First-principles data

We ran HISS on O vacancy in amorphous In–Zn–O with a cation ratio In:Zn of 2:1 (remark: a learned potential made the glass; not checked against measurements; only 7 of 32 sites gave a value; in r2SCAN it would probably ionise first at most sites; a larger cell would probably lower r2SCAN's barrier at most sites) and found that its standard deviation over sites of the lowest single-hop barrier (charge 0, the vacancy moves) is 0.71 eV.

We ran DFT-HSE06 on interstitial O in amorphous In-Ga-Zn oxide (In:Ga:Zn = 1:1:4) (remark: a learned potential made the glass; not checked against measurements; it may sooner change its charge at some sites; a lower hop is often missed) and found that its standard deviation over sites of the lowest single-hop barrier (charge -2, the spare oxide ion moves on) is 0.23 eV.